{"formula": "KNa2POS3", "sg": "Cm", "case": "under an applied pressure of 1.5 GPa", "xc": "r2SCAN+D3(BJ)-ATM", "direction-averaged optical dielectric constant": 3.312, "static refractive index n(0) averaged over directions": 1.820}
{"formula": "ZnAl2O4 spinel", "sg": "Fd-3m", "case": "-0.75% uniaxial strain along [110]", "xc": "DFT (LDA)", "strain energy [meV per atom]": 0.532, "uniaxial tensile stress (negative in compression) [GPa]": -2.267}